Simulation summary

When the gas-phase reaction Ti(NMe2)3(OCH2CF3) → Ti(NMe2)3 + OCH2CF3 is calculated with CCSD(T)//PBE0-D3(BJ) (remark: not checked against measurements), the bond dissociation enthalpy at 298 K is 478.2 kJ/mol. We ran RPBE on interstitial N at the coincidence interface of B20 CoSi(001) with Ru(0001) (Γ = 1/0.96 atoms/nm², 5:15 interface supercell, twisted by 11.6°, Ru lattice strained 2.5% and -1.4%) (remark: the same calculation in r2SCAN missed its lab check; an idealized interface, with no sites tried inside the Ru; the interface was relaxed in a higher electronic state; the host has moments that may be an artifact; the conductor would break within itself first) and found that its Rice-Wang change in the work of separation per solute atom (negative if embrittling) (solute on the CoSi fracture surface) is -0.80 eV. When the gas-phase ion-pair formation e⁻ + HfCl3(OPh) → HfCl3⁺ + OPh⁻ + e⁻ is calculated with r2SCAN-D4//ωB97X-D3(BJ) (remark: not checked against measurements), the thermochemical threshold energy at 0 K is 10.07 eV. When the reaction TiCpCl3* + SiCl3* → TiCpCl2* + SiCl4* on Si-terminated TiSi(210) (axes b < c < a) is calculated with harmonic transition-state theory on rev-vdW-DF2 (remark: this method missed its lab check on barriers), the log10 of the forward rate constant in s⁻¹ (200 °C, per site at unit coverages) is 0.1, the log10 of the forward rate constant in s⁻¹ (300 °C, per site at unit coverages) is 2.5, the log10 of the forward rate constant in s⁻¹ (400 °C, per site at unit coverages) is 4.1 and the log10 of the backward rate constant in s⁻¹ (300 °C, per site at unit coverages) is 13.1. When CCHCHCHCCHCH2CO(ads) on Rh(111) is calculated with r2SCAN+rVV10//rev-vdW-DF2 (remark: the same calculation in rev-vdW-DF2 missed its lab check; the slab's lower magnetic state isn't used), the formation energy (against CH4(g), H2O(g) and H2(g)) is 8.05 eV. We ran LDA on MgO in the B1 (NaCl) phase (pseudomorphic (001) layer, equibiaxial strain +1%, crystal symmetry I4/mmm, pseudocubic axis convention a ≤ b) (remark: the same calculation in PBEsol on the r2SCAN+rVV10 structure missed its lab check) and found that its optical permittivity along a is 3.13, its optical permittivity along b is 3.13 and its optical permittivity along c is 3.10. When Ag in place of one Si atom 3.1 Å below the Ni-terminated δ-Ni2Si(100) surface (axes b < a < c) is calculated with rev-vdW-DF2 (remark: this method missed its lab check on pure metals), the segregation energy (from the like site 3.5 Å deep, negative if this site is favored) is 0.11 eV. When substitutional Ag on the Si site in β-Si3N4 (most stable configuration of each charge state) is calculated with DD-r2SCAN (remark: not checked against measurements), the relaxation volume (charge -1, Fermi level at the valence band top) is 12.5 Å³ and the relaxation volume (charge -1, Fermi level at the conduction band bottom) is 10.2 Å³. When a Zn atom (bonded to 4 O; 3.35 Å from the defect) at interstitial H (charge -1; as H on metal; nearest metals Ga at 1.6 Å, Ga at 2.0 Å, Ga at 2.8 Å, Zn at 3.3 Å and In at 3.4 Å) in amorphous InGaZnO4 with a low mass density of 4.75 g cm⁻³ is calculated with LAK on r2SCAN geometries (remark: such values missed their lab check; a learned potential made the glass; usually not the lowest form at this charge), the quadrupole coupling C_Q of ⁶⁷Zn is -18.8 MHz. We ran r2SCAN on a regular Ga-O bond near the interface of amorphous Al2O3 on β-Ga2O3(-201) (1.8 Å into the β-Ga2O3 from interface 1, total charge 0, reaction: Ga-O + H2 → Ga-H + H-O) (remark: one path at one site in one model; an end point may not be fully relaxed; the products have a lower arrangement; not checked against measurements) and found that its energy of the final state relative to the neutral site alone and H2 in the gas is 3.11 eV. When a single Cl-for-O substitution in amorphous-phase Ga2O3 (at the oxygen site whose three bonds to gallium measured 1.79, 1.86 and 1.98 Å before defect formation) is calculated with DD-PBE0 (remark: a learned potential made the glass; not checked against measurements; one site in one model; the ion has left its site, so it's more like an interstitial near a neutral vacancy; includes a lasting rearrangement of the glass), the transition level below conduction band (+1/-1) is 0.86 eV. We ran PBEsol + dilute-defect thermodynamics with r2SCAN vibrations on a Sc-on-Al antisite defect in cubic Al2Sc in Fd-3m, no. 227 (remark: not checked against measurements) and found that its log10 of the equilibrium concentration per lattice site at 400 °C (stoichiometric crystal) is -9.6, its log10 of the equilibrium concentration per lattice site at 400 °C (0.2 at.% excess Al) is -16.5 and its log10 of the equilibrium concentration per lattice site at 400 °C (0.2 at.% excess Sc) is -2.7. We ran LAK on orthorhombic NbPtGe in Pnma, no. 62 (after r2SCAN structural relaxation, unit cell with b < a < c) and found that its mean Fermi velocity is 3.19 ×10⁵ m/s. When an F atom (in F5W; bonded to W; F-W 1.84 Å) of reacted WF6 (split into F5W (on Hf and O) and F (on Hf)) on clean monoclinic HfO2(-111) slab (θ = 0.76 nm⁻²) is calculated with r2SCAN+rVV10 (remark: other products may be lower), the height above the adsorbate-free surface's top heavy atom is 2.9 Å. When an isolated pair of neutral Mg and Tl atoms (lowest electronic state found, spin-unrestricted) is calculated with scalar-relativistic r2SCAN, the expectation value of S² (1.2 Å apart) is 3.75, the expectation value of S² (1.3 Å apart) is 3.75, the expectation value of S² (1.4 Å apart) is 3.75, the expectation value of S² (1.5 Å apart) is 3.76, the expectation value of S² (1.6 Å apart) is 3.76 and the expectation value of S² (1.8 Å apart) is 3.76. When a single Al adatom on θ-TaN(0001), with a full layer of NH in the places of the next N is calculated with transition-state theory on r2SCAN+rVV10 (remark: this method missed its lab check on barriers; the program warned about an electronic state; the slab's magnetism may be an artefact; an idealized termination; the prefactor is assumed, and may be tenfold off), the rate per path of hopping in the easiest direction (25 °C) is 2e-05 s⁻¹, the rate per path of hopping in the easiest direction (100 °C) is 0.082 s⁻¹, the rate per path of hopping in the easiest direction (250 °C) is 1200 s⁻¹ and the rate per path of hopping in the easiest direction (400 °C) is 250000 s⁻¹. When iPrOH adsorbed on Si(100)-(2×1), with one H on each dimer atom (undissociated, 0.85 molecules/nm²) is calculated with rev-vdW-DF2//r2SCAN+rVV10 (remark: not checked against measurements), the adsorption energy (negative if bound) is -0.32 eV. We ran PBEsol on interstitial O in Al2La in Fd-3m (remark: not checked against measurements) and found that its formation energy relative to that of O's most stable site (extreme Al-rich limit, where a native defect costs no energy) is 0.00 eV, its formation energy relative to that of O's most stable site (extreme La-rich limit, where a native defect costs no energy) is 0.00 eV and its formation energy relative to that of O's most stable site (chemical potentials midway between their two extremes) is 0.00 eV. When a Ga atom (bonded to 5 O; 3.74 Å from the defect) at an O vacancy holding two H (charge +2; as one H on metal and a hydroxyl; the missing O was bonded to 3 In and 1 Ga; nearest metals In at 2.1 Å, Ga at 2.1 Å, In at 2.4 Å, In at 2.6 Å and In at 3.3 Å) in amorphous indium gallium oxide with an atomic In:Ga ratio of 2:1 is calculated with r2SCAN (remark: not checked against measurements; a learned potential made the glass; without the cell's charged background, about 0.2 eV higher per unit of positive charge; with the core hole its sign may differ), the initial-state Ga 1s binding-energy shift (relative to its element's mean in the defect-free film) is -0.01 eV and the initial-state Ga 1s binding-energy shift (relative to the same atom without the defect) is 0.19 eV. We ran scalar-relativistic MP2 on an isolated pair of neutral He and Os atoms (lowest electronic state found, relative to the separate atoms) (remark: not checked against measurements; lacks spin-orbit coupling, which matters here) and found that its interaction energy (2 Å apart) is 0.789 eV, its interaction energy (2.2 Å apart) is 0.505 eV, its interaction energy (2.4 Å apart) is 0.314 eV, its interaction energy (2.6 Å apart) is 0.186 eV, its interaction energy (2.8 Å apart) is 0.105 eV and its interaction energy (3 Å apart) is 0.055 eV. When gaseous SiCl3(NSi2H6) (name: trichloro(disilylamino)silane) is calculated with B2GP-PLYP-D3(BJ)//ωB97X-D3(BJ) (remark: not checked against measurements), the vertical ionization energy is 10.24 eV, the adiabatic ionization energy is 9.56 eV, the adiabatic electron affinity is 0.45 eV and the anion vertical detachment energy is 2.80 eV. When the orthorhombic Rh2Si (111) surface in Pnma, no. 62 (outer planes as cut: Rh/Rh/Rh/Rh at depths of 0.0/0.2/0.3/0.5 Å, axes: 5.5 × 3.9 × 7.4 Å) is calculated with rev-vdW-DF2 (remark: not checked against measurements), the surface energy (at mid-range chemical potentials) is 2.69 J/m², the surface energy (Si-poor limit) is 2.55 J/m² and the surface energy (Si-rich limit) is 2.83 J/m². When the intermediate in the aqueous cleavage of the Si-B bond of Si(OH)3-BH3⁻ (a cluster model of boron-doped silicon) by HF2⁻ (3 further explicit waters, etchant at 1 mol/L, direct path with no adduct; at this point: with the bond whole) is calculated with B3LYP-D4/C-PCM (remark: continuum solvation is poor at so high a charge), the Si-B distance (bond to the leaving group) is 2.364 Å. We ran LC-ωPBE-D3(BJ)/SMD//B3LYP-D4 with no outer waters on the aqueous conversion of [Ge(C2O4)(OH)3(H2O)]⁻ (distorted octahedral, singlet, ligand bound by 2 carboxyl O) to [Ge(C2O4)(OH)3]⁻ (trigonal bipyramidal, singlet, ligand bound by 2 carboxyl O) (balanced by liquid water; ligand, in any protonation state: oxalate) (remark: not checked against measurements) and found that its standard Gibbs energy change at 25 °C is -18.4 kJ/mol.